DFT results

BiMg2KRbSb (space group No. 39) by B1WC => theoretical band gap 1.42 eV
Al5Ni4 (space group No. 2) by HSE12s+SOC => theoretical band gap 0.00 eV
Pd5PtCo (space group No. 160) by DFT (PBEsol) => theoretical band gap 0.00 eV
Cd5Ru6P (space group No. 71), under an applied pressure of 10 GPa by HSE06 hybrid DFT => theoretical band gap 0.00 eV
Cd2AsN3 (space group Cmc21), on the lattice of Mg2AsN3 by HSE06 hybrid DFT => theoretical band gap 2.49 eV
Zr2I4BrCl (space group No. 6) by HSE06+D3(BJ) => theoretical band gap 0.83 eV
β-zinc pyrovanadate (space group No. 12), ε_biax = -1.5% in the (001) plane by HSEsol => theoretical band gap 3.78 eV
PdIrFe4Ge2 (space group No. 115) by mBEEF => theoretical band gap 0.00 eV
Sc2Si4O11 (space group No. 2), uniaxially strained by +0.8% along [100] by DSH => theoretical band gap 8.44 eV
MgCd5Se4Te2 (space group No. 156) by PBE0 => theoretical band gap 1.71 eV
Hg5CrNi2O8 (space group P4/mmm) by HSE06 hybrid DFT => theoretical band gap 0.00 eV
Sn3Se4 (space group C2/m), at 4.5 GPa by optB88-vdW => theoretical band gap 0.00 eV